Computed values

We ran r²SCAN on cristobalite-type boron phosphate (+1% equibiaxial strain in (100)) (remark: doubtful) and found that its shortest distance from P to its first shell of neighbours is 1.528 Å and its longest distance from P to its first shell of neighbours is 1.529 Å.